In2LaPd3 (P63/mmc), substitutional cadmium impurity at the indium site, 6.25% Cd
functional: hybrid DFT (HSE06)
density of states within about 0.4 eV of the Fermi energy: 0.415 states/eV per atom

YSeF (yttrium selenide fluoride) (P4/nmm), (100)-oriented surface, 11.5 Å film
functional: DFT-PBEsol
surface formation energy: 0.84 J m⁻²